Q: What does HSE06 hybrid DFT give for the (111) surface of L12 TiAl3 in Pm-3m (9.1 Å film)?
A: The density of states within about 0.2 eV of the Fermi level is 0.254 states/eV per atom.

Q: What does HSE06 hybrid DFT give for ScIn₂N₃ in P3̄m1?
A: The calculated band gap is 2.24 eV.